Computed values

With HSE, we obtain for substitutional Ag on the In site in cubic indium nitride (1 in 16) (remark: doubtful: a missing or small moment may come from starting with too little spin, or none) a total spin moment per cell of 0.250 μ_B and a maximum local spin moment of 0.049 μ_B.